At the HISS + transition-state theory with a kT/h prefactor level, a regular O atom near the interface of amorphous SiO₂ on β-Ga₂O₃(-201) (1.4 Å into the amorphous SiO2 from interface 1, total charge +1, reaction: among the atoms of O-H, a step that breaks Ga-O and O-H and forms O-H) (remark: one path at one site in one model; a more direct path may be much lower; not checked against measurements) shows an order of magnitude, log10(k/s⁻¹), of the forward rate with zero-point vibrational energy correction at 125 °C of 6.1 and an order of magnitude, log10(k/s⁻¹), of the forward rate with zero-point vibrational energy correction at 400 °C of 9.1.
At the RPBE on r²SCAN+rVV10 geometries level, a shorted capacitor of polar (Pca21) Hf0.5Zr0.5O2 (001) between W(110) electrodes (8 cation planes thick, ordered alloy, bcc W strained to fit the film, abrupt single-domain model, polarization counted from cubic fluorite, with 1/2 O added and 1/2 H added for each outermost cation at its top interface) (remark: not checked against measurements) shows an average electron barrier of the two contacts, poled up minus poled down of -0.18 eV.
At the DFT (r2SCAN) level, an O atom (bonded to 1 Ga and 2 Zn; to 1 Ga and 3 Zn without the defect; 3.12 Å from the defect) at an O vacancy with one H 3.6 Å away (charge -1; as H on metal; the missing O was bonded to 2 In and 1 Ga; the metals nearest to the vacant site are Zn at 1.5 Å, In at 1.9 Å, Zn at 2.1 Å, Zn at 2.6 Å and Ga at 3.0 Å) in amorphous InGaZnO₄ cooled from the melt at 270 K/ps (remark: not checked against measurements; a learned potential made the glass; metals trap two of the electrons, and in HSE06 such forms are almost never as stable as charge +1; includes a lasting rearrangement of the glass; without the cell's charged background, about 0.2 eV higher per unit of positive charge; with the core hole its sign may differ) shows an O 1s binding energy shift in the initial-state approximation, relative to the O mean in the pristine film of -0.24 eV and an initial-state ΔBE(O 1s) vs. the same atom without the defect of -0.42 eV.
According to DD-r²SCAN, Ge(Zn) in cubic ZnS (μ_tot(q = +2) = 0 μB, μ_tot(q = +1) = 1 μB) (remark: such barriers missed their lab check, and real ones can be far lower) has an E_b (Marcus), electron capture, q = +2 of 0.40 eV, an E_b,p (classical, CC diagram, q = +1 before capture) of 0.42 eV and a Marcus activation energy for hole capture by the defect in charge state +1 of 0.31 eV.
According to hybrid DFT (HSE06), Cu on Zn's site in wurtzite ZnO (P63mc) (charge +1, 2 unpaired electrons) (remark: its small supercell probably lowers the symmetry; from a small supercell, whose images affect the defect strongly) has a shortest Cu–O interatomic distance of 1.89 Å, a Cu–O stretching force constant for the nearest O atom of 8.3 eV/Å², a copper–oxygen separation for the 2nd to 3rd closest neighbouring oxygen atoms of 1.90 Å, a k_stretch(Cu–O) for the 2nd–3rd closest O atoms to Cu of 6.5 eV/Å², a 4th shortest Cu–O interatomic distance of 1.92 Å and a spring constant along the line from copper to the 4th closest oxygen atom of 6.2 eV/Å².
According to r²SCAN+rVV10, a C atom (in C9H21O3Ti; bonded to H, O and 2 C; one of 3 alike) of the adsorbed product of the step O-H* + Ti(OiPr)4 → O-Ti(OiPr)3* + iPrOH on chlorinated α-Al2O3(0001), with 5.1 terminal Cl and 5.1 bridging OH per nm² (coverage 0.73 per nm²) (remark: the product may have lower forms) has a bond distance R(C–H) of 1.09 Å, a bond distance R(C–O) of 1.47 Å, a r(C-C) of 1.51 Å and a vertical offset Δz from the highest non-H atom of the pre-adsorption surface of 0.8 Å.
According to LDA on r²SCAN+rVV10 geometries, a VN(001)/P4mm-BaTiO₃(001)/VN(001) capacitor under short-circuit boundary conditions (16 cation planes thick, ending in TiO2 below and BaO above, rock-salt VN strained to fit the film, abrupt single-domain model, polarized away from the top interface) (remark: the same calculation in HSE06 missed its lab check; carriers spilled into the film in r2SCAN+rVV10, so barriers and fields reflect a pinned band edge, not the interface) has an electron SBH at the interface on the tail side of the polarization vector of -0.44 eV, a conduction-band offset from the electrode Fermi level (P toward the interface) of -0.11 eV, a φ_Bp at the interface where P points from the electrode into the film of 2.22 eV and a hole barrier height for polarization directed toward the interface of 1.89 eV.
At the HSE06 on r²SCAN geometries level, an O atom (bonded to 2 In and 2 Ga at 2.03 to 2.25 Å) in amorphous In-Ga mixed oxide with a molar In-to-Ga ratio of 2:1 (quenched structure 4, no defects) (remark: such values missed their lab check; a learned potential made the glass; the sign means little, as η is near 1) shows a nuclear quadrupole coupling constant C_Q of ¹⁷O of -1.11 MHz.
According to hybrid DFT (HSE06), the Mg(C)–Ge(C) center in cubic C (No. 227) (charge +1, spin 1/2, about Cs symmetry, nucleus: C with 4 C at 1.52 to 1.55 Å, 2.31 Å from the atom with the most spin, mean of 2 alike) has an A_iso(¹³C) of 18.3 MHz, a dipolar part of the ¹³C hyperfine interaction, (A∥ − A_iso)/2 of 5.22 MHz, a spin density integrated over the atom's Voronoi cell of 0.036 electrons, a s-projected spin magnetization within the atom's PAW sphere of 0.003 electrons and a local p-channel spin population (PAW-sphere projection) of 0.025 electrons.
At the rev-vdW-DF2 level, NiCp(NO) adsorbed on Ni/Si-terminated NiSi(111) precovered with 4.3 I per nm² (1.16 nm² cell) (remark: the layer rearranges into a higher form than its reference, and a lower one may exist) shows a shortest Ni–Si bond length between adsorbate and surface of 2.32 Å, a shortest Ni(adsorbate)–Ni(surface) bond length of 2.67 Å, a shortest N–Si bond length between adsorbate and surface of 1.81 Å, a shortest O–Si bond length between adsorbate and surface of 1.80 Å, a shortest O–Ni bond length between adsorbate and surface of 2.16 Å and a longest nickel-carbon bond length in the adsorbate of 2.15 Å.
According to HSE06-D3(BJ)//r²SCAN+rVV10, the reaction Hf(acac)* + F* + Sn(acac)2(g) → Hf(acac)2* + SnF(acac)(g) at a top Hf atom (originally bonded to 6 F; already out on the surface, 6.3 Å from its lattice site) on fluorinated monoclinic HfO2(-111), with 18.3 F per nm² (in a rebuilt form of the surface, 1.31 nm² cell) (remark: not checked against measurements; the surface has many rebuilt forms, and lower ones may exist; the surface is metastable, as it has a lower form) has a ΔE_uptake of the ligand of -1.05 eV.
According to r²SCAN+rVV10 on r²SCAN geometries, an extra Ir atom in amorphous Si4O5N2 (charge +3, Fermi level at mid-gap, mean over cells' lowest sites) (remark: not checked against measurements; a learned potential made the glass) has a solution energy referenced to bulk Ir of 9.00 eV and an insertion energy relative to an isolated Ir atom of 1.43 eV.
At the hybrid DFT (HSE06) level, Ni(Zr) in monoclinic ZrO₂ (No. 14) (charge +1, spin 1/2, about C1 symmetry, nucleus: Zr with 7 O at 2.04 to 2.26 Å, 4.23 Å from the atom with the most spin) (remark: hardly checked against measurements for such a metal; a lower, rearranged state exists; the isotropic part lacks core polarization) shows a ⁹¹Zr anisotropic hyperfine coupling constant b (A∥ = a + 2b) of -0.28 MHz.
According to RPBE ΔSCF on r²SCAN+rVV10 geometries, a C atom (in C6H5CoO; bonded to H, 2 C and Co; one of 5 alike) of the adsorbed product of the step CoCp(CO)2 → Co(C5H5)(CO)* + CO* on bare TiN (100) substrate (at a coverage of 0.86/nm²) (remark: not checked against measurements; the product may have lower forms) has a core-level C 1s binding-energy shift (relative to C bonded to H, 2 C and Co in gaseous CoCp(CO)2, after adding the adsorbate-free surface's work function) of -3.57 eV.
At the r²SCAN with a full core hole level, an O atom (neighbours Ga at 1.83 Å (which has 4 O), Zn at 1.93 Å (4 O), Ga at 2.04 Å (5 O)) in amorphous Ga-Zn mixed oxide with a molar Ga-to-Zn ratio of 1:1 (pristine, quenched model 7, 1 eV broadening, energies calibrated against the measured ZnO peak) (remark: not checked against measurements; a learned potential made the glass) shows an absolute height of the 1st of 2 peaks in the oxygen K-edge absorption spectrum of 1.14 Mb and an O K-edge XAS peak cross-section (peak 2 of 2) of 0.63 Mb.
At the PBE0-D3(BJ)/SMD//B3LYP-D4 with 12 explicit outer waters level, the aqueous equilibrium [Mn(C2H6O7P2)(H2O)4] ⇌ [Mn(C2H5O7P2)(H2O)4]⁻ + H⁺ (ligand, in any protonation state: 1-hydroxyethane-1,1-diphosphonate) (remark: the same calculation in ωB97M-V/SMD missed its lab check; the method's mean absolute error on like measurements is 2.2 log units) shows a pK_a at 25 °C of 4.8.
At the DFT (LDA) level, zinc blende ZnO with Ca on 41.7% of the cation sites (stress-free, one quasi-random Zn28Ca20O48 cell) (remark: not checked against measurements) shows an a-axis length of 4.725 Å.
According to HISS, Y(Ge) in rutile GeO₂ (μ_tot(q = 0) = 1 μB, μ_tot(q = -1) = 0 μB) (remark: from an extrapolated curve; such values missed their lab check) has a structural relaxation energy of the q = 0 state from the atomic positions of the q = -1 state of 1.41 eV and a Huang–Rhys factor in charge state 0, starting from the geometry of charge state -1 of 39.
According to r²SCAN+rVV10 on r²SCAN geometries, an extra Ga atom in amorphous ZrO2 (charge +1, Fermi level at mid-gap, mean over cells' lowest sites) (remark: not checked against measurements; a learned potential made the glass) has a solution energy referenced to bulk Ga of 0.12 eV and an insertion energy relative to an isolated Ga atom of -2.92 eV.
At the HSE06+D3(BJ) level, a tungsten vacancy close to the h-BN/ML-WSe₂ interface (3.2 Å into the monolayer WSe2 from interface 2, at a site bonded to 6 Se, Fermi level at the VBM of monolayer WSe2, against bcc W) (remark: one site in one model; includes a wider rearrangement of the stack; not converged with the cell's size; a hybrid's energy for a metal is a doubtful reference; not checked against measurements) shows a formation energy (q = +1) of 6.22 eV and a formation energy (q = 0) of 6.21 eV.
According to r²SCAN+rVV10//rev-vdW-DF2, the reaction O2* → 2 O* on Al/Cu-terminated θ-CuAl2(101) (remark: not checked against measurements) has a ΔE_r (each adsorbed species calculated separately) of -5.41 eV.
According to DFT (PBEsol), rock salt GaN with Zn on 25% of the cation sites and Ge on 25% of the cation sites (stress-free, one quasi-random Ga24Zn12Ge12N48 cell) (remark: not checked against measurements) has an a-axis length of 4.237 Å.
At the DFT (r2SCAN) level, the V(In)–N(O) center in bixbyite In₂O₃ (charge 0, C1 symmetry, atom: the defect's N, with 1 O and 1 In as neighbours) shows a highest local vibrational mode (LVM) frequency with only this atom allowed to move of 1081 cm^-1, an Einstein wavenumber along the intermediate principal axis (all other atoms fixed) of 255 cm^-1 and a ν̃_E (softest axis, all other atoms fixed) of 234 cm^-1.
According to DFT (r2SCAN), an O atom (bonded to 2 In and 2 Zn at 2.03 to 2.16 Å) in amorphous In-Ga-Zn oxide (In:Ga:Zn = 2:3:1) (defect-free, quenched sample 7) (remark: such values missed their lab check; a learned potential made the glass) has a nuclear quadrupole coupling constant C_Q of ¹⁷O of 3.07 MHz and a quadrupolar asymmetry parameter η_Q of 0.85.